Simulation summary

HSE06 gives monoclinic In₆Al₃GaP₁₀ (Pm, no. 6) (remark: doubtful: it includes the strain energy of another functional's geometry) an energy of mixing ΔE_mix (reference states: In₃Al₂P₅ and In₃Ga₂P₅, both in space group R3m) of 0.166 meV per atom.